rhombohedral HfMoC2 (R-3m, no. 166) by SevenNet-l3i5 (machine-learned potential) → E_form -0.51 eV atom⁻¹
NaFe2As2 (I4/mmm) by GGA-PBEsol (remark: doubtful: it includes the strain energy of another functional's geometry) → E_form -0.22 eV atom⁻¹
W2MoGeSi5 (I4mm) by PET-MAD-S 1.6 (machine-learned potential) → E_form -0.29 eV atom⁻¹
orthorhombic ZrTiMo2Si4 (Pmm2, no. 25) by r²SCAN → E_form -0.30 eV atom⁻¹